Simulation summary

* OsCa2H6 (space group Fm-3m), -1% biaxial strain in the (110) plane: GGA-PBE (remark: without LO-TO splitting) highest phonon wavenumber at q = 0 (without LO–TO splitting) 1924 cm⁻¹